HfTiO4 (P-4m2) (on the lattice of HfZrO4) was studied in PBE+U, where its lowest ω_opt(Γ) (< 0 if imaginary) equals -154.1 cm⁻¹.